TaSi$_5$C$_6$ (P-4m2) was studied in SCAN (remark: doubtful: it includes the strain energy of another functional's geometry), where its energy of formation equals -0.15 eV/atom.

Within PET-OMat-S (machine-learned potential), Ti$_3$VO$_8$ (C222) (-2.25% biaxial strain in the (100) plane) is found to have an energy relative to the unstrained cell of 7.570 meV/atom and a mean in-plane stress, positive in tension of -4.668 GPa.

Within DFT-r2SCAN, Nb$_6$AgPd$_3$ (Amm2) is found to have a volume of 17.0 Å³/atom.

ZrMo3Se2Te6 (P3m1) was studied in r²SCAN+rVV10, where its volume equals 25.7 Å³/atom.

YF$_3$ (P6$_3$/mmc) was studied in DFT-PBEsol, where its mean electron mass equals 2.25 m_e.

C$_6$H$_{14}$Cl$_4$CoP$_2$ (P2$_1$/c) was studied in B1WC, where its net moment equals 0.11 μB/atom.

SnCd5S3TeSe2 (Cm) was studied in DFT-PBEsol, where its volume equals 22.4 Å³/atom.

Within DFT-r2SCAN, Cd$_2$GePbP$_4$ (I-4) is found to have an energy of formation of -0.07 eV/atom.

Within PET-OMat-S (machine-learned potential), CsTaCl$_3$ (P6$_3$/mmc) (remark: without LO-TO splitting) is found to have a top optical phonon of 306 cm-1.

As measured, CoPt3 (Pm-3m) has an ordered moment of 1.64 μB (L1_2 ordered, for Co, bulk, chemically ordered, polarized neutron scattering). CoPt3 (Pm-3m) was studied in DFT-r2SCAN, where its density of states within about 0.2 eV of the Fermi level equals 0.795 states/eV per atom, its mean Fermi velocity equals 4.240 10⁵ m/s, its spin polarisation near the Fermi level equals -16.95 % and its largest spin moment on one atom equals 2.208 μB.

Within EAM (force field), CoAgCu$_3$ (R3m) (-3% biaxial strain in the (0001) plane, other dimensions held) is found to have an energy relative to the unstrained cell of 21.21 meV/atom and a mean in-plane stress, positive in tension of -9.406 GPa.

Within DFT-HSE06, Fe$_7$Pd (I4/mmm) (on the lattice of Fe7Ni) is found to have a net moment of 2.51 μB/atom.

Within DFT-PBEsol, SiNi3Ge2 (P3m1) is found to have an energy of formation of -0.22 eV/atom.

Within PET-OMat-S (machine-learned potential), HfTaSi (P-62m) (remark: without LO-TO splitting) is found to have a top optical phonon of 448 cm-1.

WCu7 (Fm-3m) was studied in GFN1-xTB (tight binding), where its volume equals 14.6 Å³/atom.

Within DFT-r2SCAN, BaFeNiP2O8 (R3) is found to have a lattice constant a of 4.834 Å, a lattice constant c of 23.36 Å, a density of 4.655 g/cm³ and a mean distance to the nearest neighbour of 1.722 Å.